DFT results

Calculations on ordered Hf0.125Zr0.125Ti0.75Si (space group Cmmm) with PBEsol yield a formation energy of -0.59 eV per atom.

Calculations on a H(i) (q = 0) center in GaN (in-plane strain: +2% biaxial, plane: (0001), cell size: 36 atoms, μ_Ga at the Ga-rich limit) with PBEsol yield a formation energy of 2.51 eV.